DFT results

1. triclinic C14H14Br2O2Se (P-1, no. 2): DFT-HSE06 calculated lowest direct bandgap 2.96 eV, calculated Eg^SOC 2.94 eV
2. CsSiBO4 (Pna21): DFT-HSE06 calculated VBM–CBM gap 7.17 eV
3. orthorhombic CaPdSn (Pnma, no. 62): DFT-r2SCAN Im ε_inter at ħω = 0.5 eV 56, Im ε_inter at ħω = 0.75 eV 43, Im ε_inter at ħω = 1 eV 30, Im ε_inter at ħω = 1.25 eV 23, Im ε_inter at ħω = 1.5 eV 17, Im ε_inter at ħω = 2 eV 11
4. tetragonal BaPd2Bi2 (P4/nmm, no. 129): DFT-HSE06 calculated VBM–CBM gap 0.00 eV
5. cubic HfRhCuGa (F-43m, no. 216): DFT-r2SCAN density of states at the Fermi energy 0.54 per eV per atom
6. Li2NbVOs2Ge2 (P-4m2): DFT-r2SCAN closest Li–Ge contact distance 2.56 Å, closest Li–V contact distance 2.56 Å, closest Os–Ge contact distance 2.59 Å, closest V–Os contact distance 2.59 Å, closest Nb–Os contact distance 2.64 Å
7. Cs8HI4Br3 (R-3m): r²SCAN+rVV10 mean Bader atomic volume of cesium 42.3 Å³, mean Bader atomic volume of hydrogen 29.3 Å³, mean Bader atomic volume of iodine 63.0 Å³, mean Bader atomic volume of bromine 48.4 Å³
8. orthorhombic ordered ZnIn1.5Ga4.5 (Immm, no. 71): DFT-r2SCAN V/N 19.4 A^3/atom
9. tetragonal Ni2AuIn (P4/mmm, no. 123): DFT-r2SCAN absorption cross section per unit volume of a small sphere in water from 400 to 700 nm 18 μm²/μm³, absorption cross section per unit volume of a small sphere in water from 700 to 1350 nm 4.3 μm²/μm³
10. monoclinic Sr2Ag3Au2 (C2/m, no. 12): DFT-r2SCAN principal EFG component Vzz at the Sr site 3.40 ×10²¹ V/m², quadrupole asymmetry parameter for strontium 0.71, Sr quadrupolar coupling constant CQ (absolute value) 25.0 MHz, Sr NQR frequency ν_NQR (highest line) 4.00 MHz
11. tetragonal Ti8NiPd3 (P4/mmm, no. 123): DFT-r2SCAN unscreened free-electron (Drude) plasma energy 4.17 eV, minimum unscreened ħω_p over polarizations 3.17 eV, first (lowest) plasmon energy 11.23 eV, plasmonic figure of merit −ε′/ε″ at 633 nm 0.19, percentage of solar radiation absorbed by an opaque slab 39 %, luminous transmittance of a 10 nm thick film 19 %
12. wurtz-stannite Cu2MgSiS4: DFT-r2SCAN 3d orbital population per Cu atom (occupied states) 9.8, barycentre of the filled part of the Cu 3d band referenced to the valence band edge Ev -1.66 eV, 3p orbital population per Si atom (occupied states) 2.2, 3p orbital population per S atom (occupied states) 4.9, barycentre of the filled part of the S 3p band referenced to the valence band edge Ev -4.16 eV